DFT results

We ran HSE06 on an O vacancy near the amorphous Al2O3/β-Ga2O3(-201) interface (3.3 Å from interface 1 on the β-Ga2O3 side) (remark: one site in one model; shallow levels aren't counted) and found that its stable charge state at EF = VBM of β-Ga2O3 is 2 e and its stable charge state q for EF at conduction-band minimum of β-Ga2O3 is 0.00 e.